Computed values

Rb₂Ge₂Si₂O₇ (P3̄m1) | r²SCAN+rVV10 | calculated bandgap 3.9 eV
Li₁₅Cu₈Si₈ (lithium copper silicide) (F4̄3m) | r2SCAN | second-largest principal plasma energy ħω_p as a fraction of the largest 1
Be₂PN₃ (Imm2) | r2SCAN | magnetization M 0.0 μB/atom
MgCuSn₃P₅ (magnesium copper tin phosphide) (C2) | r²SCAN+rVV10 | averaged effective mass of the heavier carrier type (electron or hole) 0.42 m_0
NaBi₅S₈ (sodium bismuth sulfide) (C2/m) | r²SCAN+rVV10 | ρ_calc 6.16 g/cc | energy above the lowest-energy combination of other phases 10 meV/atom | E_coh 3.32 eV atom⁻¹
CsCdP (cesium cadmium phosphide) (Cmcm) | r²SCAN+rVV10 | calculated direct band gap 1.26 eV
La₃Po₄ (I4̄3d) | PBEsol, quasi-harmonic to first order | mean linear thermal expansivity at 300 K calculated with the PBEsol functional 16.1 ppm/°C | average linear thermal expansion coefficient from 300 to 1000 K calculated with PBEsol 16.5 ppm/°C | thermodynamic Gruneisen parameter γth from PBEsol at T = 300 K 2.00 | αV BT (300 K, PBEsol) 2.49 MPa/K
Yb-Ga compound YbGa (Cmcm) | r2SCAN | phonon-limited resistivity at 300 K along the most conductive direction (r2SCAN) 26.64 μΩ cm | resistivity ratio of the least conductive to the most conductive direction at the r2SCAN level 3.24 | ρph(77 K) from Ziman's resistivity formula 8.64 μΩ cm | phonon-limited (1/ρ)(dρ/dT) at T = 300 K from r2SCAN 0.343 % per K | electron transport lifetime τtr at 300 K (Drude model, r2SCAN) 10.9 fs | r2SCAN plasma frequency 3.35 eV
MnPt2Zn (I4/mmm) | PBE | max. atomic moment 3.72 μ_B | net magnetization 0.00 T | Fermi-level spin polarization magnitude 0.0 % | min(E_non-FM) − EFM -121 meV per magnetic atom
cubic strontium germanate | r2SCAN | magnetization M 0.0 μB/atom
Ca2B6O11 (P21/c) | r2SCAN | clamped-ion dielectric permittivity ε(∞) 2.75 | lowest zone-centre optical mode frequency 86 cm^-1 | highest zone-centre vibrational frequency including the LO shift 1474 cm^-1
NaYNi₂P₂ (sodium yttrium nickel phosphide) (P6₃/mmc) | r2SCAN | cell volume per atom 17 Å^3/atom
Sr-Ni-Sn compound SrNiSn₂ (Cmcm) | r2SCAN | ρ_calc 6.54 g/cc | energy above the lowest-energy combination of other phases -13 meV/atom | E_coh 3.76 eV atom⁻¹ | total DOS at the Fermi energy 0.49 per eV per atom
Y₄Nb₃O₁₂(AsO₄) (P2) | G0W0 with spin-orbit coupling | calculated bandgap 6.0 eV
BPS4 (I222) | r²SCAN+D4 | static dielectric constant ε0 5
rock-salt copper(I) chloride | HSE06 | calculated bandgap 2.4 eV; vs experiment: CuCl (zincblende, F-43m): band gap 3.4 eV